Calculated properties

## In₄Ga₂As₅Sb in P1, point defect V_Ga⁰ (site 2 of 2), 24-atom supercell
r2SCAN results
calculated electronic gap between occupied and empty levels: 0.000 eV

## ordered Sn₀.₅Ge₀.₅Te in Cm
PBEsol results
calculated electronic gap between occupied and empty levels: 0.081 eV

## CdHgSSe in Pm, point defect Au_Cd (site 1 of 2), 1/8 substitution
LDA results
calculated electronic gap between occupied and empty levels: 0.000 eV

## Cd8S7Se in R3m, neutral H interstitial, 48-atom cell
HSE06 results
calculated electronic gap between occupied and empty levels: 0.000 eV

## Ga₅AlAs₂Sb₄ in Cm, point defect V_Sb⁰ (site 4 of 4), 36-atom supercell
mBJ results
calculated electronic gap between occupied and empty levels: 0.000 eV

## CdIn₂GeN₄ in I4̄2m, point defect Arᵢ⁰, 32-atom supercell
PBEsol results
calculated electronic gap between occupied and empty levels: 0.000 eV

## Ga₃As₂Sb in P4̄m2, point defect V_Ga⁰ (site 2 of 3), 24-atom supercell
r2SCAN results
calculated electronic gap between occupied and empty levels: 0.000 eV

## KAs₂ in C2/m, point defect Sr_K, 1/12 substitution
PBEsol results
calculated electronic gap between occupied and empty levels: 0.000 eV